First-principles data

With DFT (r2SCAN), we obtain for interstitial Au in rutile MgF2 (P42/mnm) a Bader charge of the Au atom (defect charge +1) of 0.60 e and a Bader charge of the Au atom (defect charge -1) of -0.76 e.